When Ga_In in InAlP2 (space group #115) is calculated with HSE06, the distance from the Ga atom to its nearest neighbour, P (charge 0) is 2.40 Å and the displacement of the Ga atom from the lattice site (charge 0) is 0.00 Å.